* trigonal F$_{5}$IrTi in P-3m1: r2SCAN+U calculated smallest valence-to-conduction band separation at the same k-point 0.57 eV